| formula | symmetry | theory | theoretical least direct gap [eV] | theoretical band gap with spin-orbit coupling [eV] |
|---|---|---|---|---|
| tetragonal Na<sub>4</sub>MoO<sub>5</sub> | I4 | DFT-HSE06 | 4.41 | 4.38 |